Simulation summary

CrRh3 (Pm-3m), Cd substituting for Rh, 1 in 24; r2SCAN (remark: doubtful); substitutional energy: 0.6 eV
In7P3As4 (No. 160), neutral missing In atom (site 4 of 7), supercell size: 42 atoms; r2SCAN (remark: doubtful: the moment doesn't fit the electron count, so bands are partly filled on this k-mesh); net spin magnetic moment per cell: 1.868 μB; largest atomic spin magnetic moment: 0.415 μB
Cu3Ge (No. 194), neutral N at an interstitial site, supercell size: 24 atoms; HSE06; average DOS within approximately ±0.4 eV of the Fermi level: 0.226 states/eV per atom
TaIrCo(10-10) surface (No. 194), 7.3 Å thick film; r2SCAN; average nearest-neighbor distance ⟨d_NN⟩: 2.384 Å; film thickness (nucleus to nucleus): 5.850 Å; minimum atomic pair distance r_min: 2.236 Å
AuTlS2 (No. 127), Co substitutional on Au, 1 out of 8; PBEsol (remark: doubtful: the moment doesn't fit the electron count, so bands are partly filled on this k-mesh); net spin magnetic moment per cell: 1.667 μB; largest atomic spin magnetic moment: 1.290 μB
SnPt2S2Se4 (P3m1), neutral Se vacancy (site 4 of 4), 36-atom cell; r²SCAN+D3(BJ); mean radial shift ⟨Δr⟩ of the defect's first neighbours (negative if inward): 0.029 Å; maximum host-atom displacement Δr_max: 0.077 Å
Ba2Sr2Se3Te (No. 47); LDA; ΔE_f: -2.1 eV per atom
Cs2SeF4Cl2 (No. 87); PBEsol; a-axis length: 7.239 Å; length of lattice vector c: 9.765 Å
Ir3Rh3Pt2Al8 (No. 42); LDA; average DOS within approximately ±0.4 eV of the Fermi level: 0.277 states/eV per atom
Nb3Si2 (No. 127), Na substitutional on Si, 1 out of 12; MN15-L; average DOS within approximately ±0.4 eV of the Fermi level: 0.524 states/eV per atom
MgPtNiAl (No. 216); r²SCAN+rVV10; calculated VBM–CBM gap: 0.0 eV
Sc3P2(010) surface (No. 62), 7.5 Å thick film; PBEsol; surface energy per unit area: 1.8 J m-2
TiWCr2N2(110) surface (No. 99), 8.3 Å thick film; HSE12+SOC; calculated VBM–CBM gap: 0.0 eV
MgSn2O3 (No. 59), neutral missing O atom (2-fold site), 24-atom cell, chemical potentials of the pure elements; r²SCAN+D3(BJ); E_f: 5.3 eV
Zr6N (No. 12), As substitutional on N, 1 out of 4; r²SCAN+SOC; average DOS within approximately ±0.4 eV of the Fermi level: 0.861 states/eV per atom
cubic Laves phase YbNi2, neutral missing Yb atom, 24-atom cell, Ni-rich growth conditions; PBEsol; E_f: 1.0 eV
MgSiPAs (No. 9); HSE06; a-axis length: 8.230 Å; unit-cell edge length b: 8.232 Å; length of lattice vector c: 6.590 Å; ρ: 2.979 g/cc; average nearest-neighbor distance ⟨d_NN⟩: 2.350 Å; angle between the a and c axes of the conventional cell: 127.8 degrees
Ba2ScPbO6 (No. 225); r2SCAN; average DOS within approximately ±0.4 eV of the Fermi level: 0.729 states/eV per atom
SrFe2P4 (I4/mmm), neutral P-on-Fe antisite, 28-atom cell; HSE06; average DOS within approximately ±0.4 eV of the Fermi level: 0.339 states/eV per atom
CdZn5O6 (No. 6), Y substitutional on Zn (site 4 of 5), 1 out of 10; PBEsol; substitutional energy: -3.7 eV
MgTi2O4 (No. 141), Pb substitutional on Ti, 1 out of 8; optPBE-vdW (remark: doubtful: it includes the strain energy of another functional's geometry); substitutional energy: 5.3 eV
RbNdO2 (No. 166); r2SCAN; magnetic moment: 0.8 μB/atom
PdNiGe (No. 129); HSE12s; average DOS within approximately ±0.4 eV of the Fermi level: 0.141 states/eV per atom
YTaAl(100) surface (No. 129), 4.1 Å thick film; PBEsol; surface energy per unit area: 1.7 J m-2
Fe5Pt4Pd (No. 12), neutral Pt-on-Fe antisite defect (site 2 of 3), supercell size: 30 atoms; LDA; average DOS within approximately ±0.4 eV of the Fermi level: 0.840 states/eV per atom; spin polarization ratio near the Fermi energy: -35.39 %; net spin magnetic moment per cell: 45.64 μB; largest atomic spin magnetic moment: 2.871 μB
Be3ZnO4(100) surface (No. 121), 8.0 Å thick film; r2SCAN; conduction band minimum below the vacuum level: 6.1 eV
TiGeO4 (No. 26), Cl substitutional on O (next to 2 Ge and 1 Ti), 1 out of 16; HSE06; calculated largest E_g near the Fermi energy: 4.068 eV; calculated electronic gap between occupied and empty levels: 0.255 eV; largest atomic spin magnetic moment: 0.422 μB
ZrMo2N3 (No. 193), neutral missing Mo atom, supercell size: 36 atoms; HSE06; average DOS within approximately ±0.4 eV of the Fermi level: 0.297 states/eV per atom
NiSnBi(11-20) surface (No. 166), 4.2 Å thick film; HSE06 (remark: doubtful); calculated min. direct gap: 0.489 eV
Pd2Bi (Cmc21); MS-B86bl; average DOS within approximately ±0.4 eV of the Fermi level: 0.363 states/eV per atom
In2Al3P2As3 (C2); LC-ωPBE; calculated largest E_g near the Fermi energy: 6.293 eV; calculated electronic gap between occupied and empty levels: 6.293 eV
Sc2SiS (R-3m); r2SCAN; atomic volume: 19 Å^3/atom